Computed values

Pt7MoN16 (R-3); DFT (r2SCAN); maximum local magnetic moment 1.39 μB; saturation magnetisation μ_0M_s 0.12 T; spin polarization ratio at the Fermi energy (absolute value) 57 %; ferromagnetic stabilization energy relative to the lowest competing magnetic order 37 meV per magnetic atom
Ba8Sr7Bi8In8IrO48 (P1, triclinic); DFT (PBEsol) (remark: the magnetic order is undecided); maximum local magnetic moment 0.82 μB; saturation magnetisation μ_0M_s 0.02 T; spin polarization ratio at the Fermi energy (absolute value) 16 %; ferromagnetic stabilization energy relative to the lowest competing magnetic order 0.0 meV per magnetic atom